First-principles data

| Compound | Symmetry | Case | Method | Result | experiment |
|---|---|---|---|---|---|
| 4H-SiC | - | pressurized to 4 GPa | GGA-PBEsol | lowest optical-branch frequency at the BZ center (negative for an imaginary mode) 188.4 cm-1; average ε<sub>∞</sub> 7.138 | SiC (4H, P63mc) at ambient pressure: electronic permittivity = 6.56 (in the basal plane) |
| GeSc2Te4 | R-3m | - | r2SCAN+rVV10 | CBM effective mass 1.14 mₑ | - |
| Co-Ni compound CoNi<sub>2</sub> | Fm-3m, cubic | - | SevenNet-0 (machine-learned potential) | cell volume per atom 13.0 A^3/atom | - |
| pyrite-type MgTe<sub>2</sub> | - | biaxially strained by -0.75% in the (111) plane | GGA-PBE | ΔE vs. the undeformed cell 0.812 meV per atom; mean in-plane stress σ<sub>∥</sub> (positive = tensile) -0.583 GPa | - |